## Hg$_{3}$Zn$_{2}$SeTe$_{4}$ [R3m], -0.5% biaxial strain in the (0001) plane
Stillinger-Weber (force field) results
mean atomic volume: 30.0 Å^3/atom